{"formula": "H_i in amorphous InGaZnO4", "case": "q = -1, H–Ga = 1.60 Å, H–Zn = 1.82 Å, nearest O at 2.50 Å from H", "xc": "DFT-r2SCAN", "remark": "a learned potential made the glass; this method's wavenumbers just missed their lab check", "highest harmonic vibrational frequency of H [cm^-1]": 1683, "q_Bader(H) [e]": -0.41}